Q: What does HSE06 (relaxed in HSE06) give for N on O's site in amorphous In-Ga oxide (In:Ga = 2:1) (at an O site originally bonded to Ga at 1.85 Å, In at 2.17 Å, In at 2.18 Å, Ga at 2.23 Å) (remark: a learned potential made the glass; not checked against measurements, and a related check on crystals missed; one site in one model)?
A: The transition level below conduction band (+1/0) is 0.50 eV, the transition level below conduction band (0/-1) is 0.81 eV, the transition level above valence band (+1/-1) is 1.71 eV, the transition level above valence band (+1/0) is 1.87 eV and the transition level above valence band (0/-1) is 1.56 eV.

Q: What does r2SCAN+rVV10 give for Ca/Si co-substituted wurtzite GaN with cation-site fractions of 16.7% Ca and 16.7% Si ((0001) film at +2% biaxial strain, one quasi-random Ga32Ca8Si8N48 cell) (remark: not checked against measurements)?
A: The lattice constant a is 3.298 Å and the lattice constant c is 5.133 Å.

Task: estimate the rev-vdW-DF2 result for pseudomorphic Pt on Pd(111) (remark: the same calculation in r2SCAN+rVV10 missed its lab check on wetting; the program warned about an electronic state).
Answer: binding energy per atom of the first monolayer against free atoms (positive if bound) 5.92 eV

Q: What does HSE06 on r2SCAN geometries give for an In atom (with a share of the trapped electrons; neighbours O at 2.11, 2.23, 2.25 and 2.27 Å; nearest metal In at 2.83 Å; 3.62 Å from the defect) at interstitial H (charge -1; as a hydroxyl; nearest metals Ga at 2.4 Å, In at 2.8 Å, In at 3.0 Å, In at 3.1 Å and In at 3.1 Å) in amorphous In-Ga-Zn oxide (In:Ga:Zn = 10:1:1) (remark: such values missed their lab check, which had only other elements; a learned potential made the glass; metals trap two of the electrons, and in HSE06 such forms are almost never as stable as charge +1; includes a lasting rearrangement of the glass; the sign means little, as η is near 1)?
A: The quadrupole coupling C_Q of ¹¹⁵In is 174 MHz and the field-gradient asymmetry η is 0.95.

Q: What does r2SCAN+rVV10 give for a short-circuited W(111)/Hf0.5Zr0.5O2(001)/W(111) capacitor with a polar Pca2_1 film (8 cation planes thick, ordered alloy, bcc W strained to fit the film, abrupt single-domain model, polarization counted from cubic fluorite, at the interface that the polarization points toward) (remark: not checked against measurements; the electrode is strained by up to 6.7%; the film reconstructed here)?
A: The areal density of contacts from the film's Hf to the electrode's W is 18.9 per nm², the shortest length of contacts from the film's Hf to the electrode's W is 2.93 Å and the mean length of contacts from the film's Hf to the electrode's W is 3.46 Å.

Task: estimate the PBEsol on rescaled r2SCAN geometries result for decohesion at a (111) layer of sulfur atoms substituting for aluminum in cubic aluminium [Fm-3m] (3.63 S per nm² or 1 per 4 primitive cells of the plane, neutral cell, cut between atomic planes 2.30 Å apart) (remark: not checked against measurements).
Answer: relaxed work of separation (both faces together) 1.231 J/m²

Task: estimate the transition-state theory on r2SCAN+rVV10 result for Mo(CO)6 adsorbed on a full inhibitor layer of pyridine (bound by pyridine → C5H4N* + ½ H2; 4.6 per nm²) on clean Mo(110) surface (1.54 nm² cell, gas at 10 Pa) (remark: not checked against measurements; with estimated vibrations).
Answer: log10 of the equilibrium fractional coverage by the intact molecule, ignoring reactions (250 °C) -9.1

Q: What does HSE06 on r2SCAN geometries give for an In atom (bonded to 5 O; 2.54 Å from the defect) at interstitial H (charge -1; as a hydroxyl; nearest metals In at 2.4 Å, In at 2.5 Å, In at 2.9 Å, Ga at 2.9 Å and Ga at 3.3 Å) in amorphous oxide with a metal composition of In:Ga:Zn = 3:1:1 (remark: such values missed their lab check, which had only other elements; a learned potential made the glass; metals trap two of the electrons, and in HSE06 such forms are almost never as stable as charge +1)?
A: The quadrupole coupling C_Q of ¹¹⁵In is 423 MHz.

Q: What does PBEsol ΔSCF on r2SCAN+rVV10 geometries give for an O atom (in C2H4O2; bonded to C, and to Si of the surface) of reacted acetic acid (turned into C3H7O2 (with CH3 from the slab, on Si)) on amorphous SiO2 with 4.1 Si-CH3 per nm² (coverage 0.69 per nm²) (remark: not checked against measurements; one small patch, and a learned potential made the glass; other products may be lower)?
A: The core-level O 1s binding-energy shift (relative to O bonded to C in gaseous AcOH) is -1.47 eV.

Task: estimate the a collision-limit estimate on ωB97M-V//PBE0-D3(BJ) result for the gas-phase reaction Rh(dmap)3 → Rh(dmap)2 + dmap (dmap: 1-dimethylamino-2-propoxo) (remark: not checked against measurements).
Answer: log10 of an upper bound on the high-pressure rate constant in s⁻¹ (200 °C) 0.9, log10 of an upper bound on the high-pressure rate constant in s⁻¹ (300 °C) 4.7 and log10 of an upper bound on the high-pressure rate constant in s⁻¹ (400 °C) 7.4

Task: estimate the r2SCAN + Boltzmann transport with a constant mean free path result for hexagonal intermetallic Lu5Tl3 [P63/mcm] (r2SCAN structure) (remark: this method missed its lab check; the mean Hall coefficient's sign depends on the scattering that is assumed; the bands' parts of the mean Hall coefficient nearly cancel, so unequal scattering could change even its sign).
Answer: ordinary weak-field Hall coefficient at 295 K (negative if electron-like) (field along a) 3.21 ×10⁻¹⁰ m³/C, ordinary weak-field Hall coefficient at 295 K (negative if electron-like) (field along c) -4.93 ×10⁻¹⁰ m³/C and ordinary weak-field Hall coefficient at 295 K (negative if electron-like) (averaged over directions) 0.496 ×10⁻¹⁰ m³/C

Q: What does r2SCAN with HSE06 band edges give for interstitial Cl in Al7BN8 [Cm] (an ordered alloy) (remark: a lower state may be missing; an unsure finite-size correction; the host's gap may be too narrow; the guest may have taken a host atom's site)?
A: The transition level above valence band (+3/+2) is 0.68 eV and the transition level below conduction band (+3/+2) is 4.40 eV.